Relaxed structures from a DFT study of a free-standing (101) film of 5 cation layers cut from polar orthorhombic (Pca21) Hf0.5Zr0.5O2; polar axis c, Hf and Zr in alternate planes, bare

They can include metastable forms, forms that only their symmetry keeps from distorting, and reference structures, such as a clean host or a free molecule. Many lattices were held, and may come from another functional. Learned potentials proposed many of the starting structures, and made any amorphous part.

A film (5 Hf, 20 O and 5 Zr atoms), relaxed in r2SCAN+rVV10:
30
Lattice="5.0387 0 0 0 7.3042 0 0 0 23.2" pbc="T T F"
O 1.977 5.902 7.012
O 2.096 2.046 7.83
O 4.53 3.29 7.793
Zr 1.229 4.194 7.819
Hf 1.318 0.158 8.125
O 0.048 5.856 8.563
Zr 3.615 2.307 9.337
O 2.296 4.188 9.513
O 0.1 1.019 9.573
O 2.546 7.269 9.633
Hf 3.759 5.598 10.024
O 4.707 3.834 10.527
O 2.462 2.111 11.096
O 4.752 6.453 11.544
Zr 1.323 0.409 11.557
Hf 1.321 3.672 11.745
O 2.347 5.529 11.699
O 0.266 1.95 12.433
O 2.446 0.248 13.3
Zr 3.736 5.636 13.309
O 2.759 3.533 13.441
O 0.407 4.524 13.45
Hf 3.815 1.831 13.989
O 4.854 7.282 14.194
O 2.819 5.626 15.04
Zr 1.356 3.892 15.224
Hf 1.485 7.132 15.232
O 4.869 2.662 15.392
O 2.332 1.656 15.507
O 0.7 5.481 16.188
